Simulation summary

| formula | symmetry | system | functional | remark | result |
|---|---|---|---|---|---|
| the gas-phase dissociative electron attachment e⁻ + La(NH2)(OiPr)2 → La(NH2)(OiPr) + OiPr⁻ | - | - | PBE0-D3(BJ)//ωB97X-D3(BJ) | not checked against measurements | thermochemical threshold energy at 0 K 2.92 eV |
| Ta at the Σ3 (112)[1-10] symmetric tilt grain boundary in bcc W | - | one solute atom per 0.74 nm² | RPBE | only its sign in r2SCAN was checked against measurements | Rice-Wang change in the work of separation per solute atom (negative if embrittling) (solute at its most stable site on either fracture surface) -0.12 eV |
| zinc-blende BN | - | interstitial Al, q = +3 | HSE06 (partly with r²SCAN force constants) + T-matrix | not checked against measurements; the defect's scattering is probably a little low; a charged defect's resonance can depend on the cell's size | lowest resonant phonon-scattering frequency (sharp or broad, from the scattering phase shifts) 11 THz |
| AlN (aluminum nitride) | - | Sc incorporated on the Al sublattice neighboring Ti incorporated on the Al sublattice, charge -1, spin 1, about Cs symmetry, nucleus: N with 2 Al at 1.81 Å, 1 Ti at 2.03 Å and 1 Sc at 2.05 Å, 2.03 Å from the atom with the most spin | hybrid DFT (HSE06) | - | isotropic ¹⁴N hyperfine coupling a -3.24 MHz; axial ¹⁴N hyperfine coupling b (A∥ = a + 2b) -0.67 MHz; quadrupole coupling eQVzz/h of ¹⁴N 0.78 MHz; field-gradient asymmetry η 0.46; net spin on the atom (in its Voronoi cell) 0.049 electrons; net s spin on the atom (in its PAW sphere) -0.002 electrons |
| the reaction 6 Al(CH3)3(g) + 1/2 [ScCl3]2(g) → Al3Sc(s) + 3 AlCl(g) + 18 CH3(g) | - | - | CCSD(T) with measured sublimation enthalpies and rev-vdW-DF2's formation energy of the solid | - | reaction enthalpy at 298 K 35.25 eV |
| HBr on zincblende ZnS(110), H₂S coverage one per top Zn with 1/3 dissociative (SH + H) | - | non-dissociative adsorption, θ = 0.82 nm⁻² | r²SCAN+rVV10 | at best metastable, as a reacted form is lower in r2SCAN+rVV10 | net Bader charge on the adsorbate -0.11 e; vacuum level shift on adsorption 0.24 eV |
| isolated Cu_ad on Ni(111) (biaxial tension, ε = 1.5%) | - | - | r²SCAN+rVV10 | not checked against measurements | hopping diffusion barrier in the easiest direction 0.093 eV |
| protonolysis reaction PtF₆(g) + CH₃CH₂OH(g) → Pt(CH₃CH₂O)F₅(g) + HF(g) | - | - | transition-state theory with Eckart tunneling on PBE0-D3(BJ)//ωB97X-D3(BJ) | the same calculation in ωB97M-V missed its lab check on rates; in ωB97M-V at 300 °C it's limited by collisions, so only an upper bound; overstated, as the saddle lies below the reactants; strong spin-orbit coupling is left out | log10 of the rate constant in cm³ molecule⁻¹ s⁻¹ (100 °C, high-pressure limit) -9.5; log10 of the rate constant in cm³ molecule⁻¹ s⁻¹ (200 °C, high-pressure limit) -9.7; log10 of the rate constant in cm³ molecule⁻¹ s⁻¹ (300 °C, high-pressure limit) -10.0; log10 of the rate constant in cm³ molecule⁻¹ s⁻¹ (400 °C, high-pressure limit) -10.3 |
| the reaction cyclo[C(CH3)(SiH)CHCHCHCH]* → cyclo[C(CH3)(Si)CHCHCHCH]* + H* on Si-terminated HfSi(210) (axes b < c < a) | - | - | optB88-vdW//rev-vdW-DF2 | the same calculation in rev-vdW-DF2 missed its lab check | activation barrier from the adsorbed reactant 0.63 eV |
| ordered Hf₀.₅Zr₀.₅O₂ | Pc, #7 | F incorporated on the O sublattice neighboring La incorporated on the Hf sublattice, polar orthorhombic phase, Hf and Zr in alternate (001) planes, charge -1, spin 1/2, on the O site with 1 Hf and 2 Zr at a mean 2.11 Å, about C1 symmetry, nucleus: Zr with 7 O at 2.07 to 2.21 Å, 3.31 Å from the atom with the most spin | PBEsol on HSE06 geometries | hardly checked against measurements for such a metal; much of the isotropic part may be the PAW potential's error; the isotropic part is numerically unsure by about 3 MHz; the orbital term is left out, and may be large; the isotropic part lacks core polarization | isotropic ⁹¹Zr hyperfine coupling a 18.0 MHz |
| tetragonal rutile SnO₂ | - | Pd incorporated on the Sn sublattice, charge -1, spin 1/2, about C2h symmetry, nucleus: Pd with 6 O at 2.03 to 2.19 Å, part of the defect and with the most spin | PBEsol on HSE06 geometries | - | net spin on the atom (in its Voronoi cell) 0.524 electrons |
| C | Fd-3m | Co on C's site, net spin 0 μB at charge +1 and 1 μB at charge 0 | hybrid DFT (HSE06) | such values missed their lab check | relaxation energy (charge +1, from the geometry of charge 0) 0.27 eV; Huang Rhys factor (charge +1, from the geometry of charge 0) 5.6; effective phonon energy (charge +1, along the +1/0 configuration coordinate) 48 meV; relaxation energy (charge 0, from the geometry of charge +1) 0.25 eV; Huang Rhys factor (charge 0, from the geometry of charge +1) 5.2; effective phonon energy (charge 0, along the +1/0 configuration coordinate) 49 meV |